Calculated properties

At the GGA-PBEsol level, the solute Zn on the (110) surface of Mo in Im-3m (unreconstructed, with the step along [1-11], on the vicinal (5 4 -1) surface with terraces 11.5 Å wide, one Zn per 8.1 Å of step, with Zn in place of a top-layer Mo atom at the step's foot) shows a height h above the ideal (unrelaxed) step edge of -2.06 Å, a lateral offset from the unrelaxed step edge toward the lower terrace of 1.43 Å and a minimum Zn-Mo distance of 2.71 Å.